Computed values

Rb4NiO4 (C2/m), (010) surface, 6.3 Å film
functional: vdW-DF
largest spin moment on one atom: 0.971 μB

4Hb-TaSe2 (P6_3/mmc, No. 194), point defect Al_{Ta} (site 1 of 2), 1 out of 12
functional: HSE06+D3(BJ)
density of states within about 0.4 eV of the Fermi level: 0.412 states/eV per atom